Within SevenNet-0+D3(BJ) (machine-learned potential), Zn12SbAs7O24 [P1] is found to have a heat of formation of -1.38 eV/atom.